fluorinated m-HfO$_{2}$($\bar{1}$11) slab with F coverage of 18.3 nm⁻², one impact of a neutral 50 eV Ar atom, incident along the normal, on a line that passes 1.88 Å from F 1.8 Å above the top and 1.18 Å from F 1.2 Å above the top, slab at 0 K, at the moment of the greatest force on the projectile / r2SCAN meta-GGA (remark: not checked against measurements; one trajectory, not a mean) / potential energy (relative to the slab at rest and the projectile far away) 18.67 eV
2H-phase MoS$_{2}$ (P63/mmc) with 3.12% Nb-for-Mo substitution (dopant concentration 5.8×10²⁰ cm⁻³), bulk layered material, neutral dopants in a periodic supercell, r2SCAN+rVV10 lattice constants of the pristine host / r2SCAN on r2SCAN+rVV10 geometries (remark: not checked against measurements) / change from spin-orbit coupling in the Fermi level's depth in the band (undoped host with as many holes in rigid bands) 0.000 eV
pristine Ir(111), C atom (bonded to 3 H and O; one of 4 alike) of intact adsorbed Ti(OMe)4, adsorbate coverage of 0.98 per nm² / r2SCAN on r2SCAN+rVV10 geometries / Bader charge of C (ground state) 0.47 e / Bader charge of C (with the core hole, counting its charge) -0.56 e / adsorbate's gain of Bader electrons with the core hole (which overstates the charge transfer) 0.55 / range of the initial-state C 1s shifts over the like atoms (highest less lowest) 0.27 eV
rutile TiO2 in P42/mnm, Ru on Ti's site, charge +2, spin 1, about C2 symmetry, nucleus: O with 3 Ti at 1.93 to 1.99 Å, 3.98 Å from the atom with the most spin, mean of 2 alike / HSE06 hybrid DFT / isotropic ¹⁷O hyperfine coupling a -0.59 MHz / axial ¹⁷O hyperfine coupling b (A∥ = a + 2b) -0.55 MHz / quadrupole coupling eQVzz/h of ¹⁷O 1.70 MHz / field-gradient asymmetry η 0.81 / net spin on the atom (in its Voronoi cell) 0.005 electrons / net p spin on the atom (in its PAW sphere) 0.004 electrons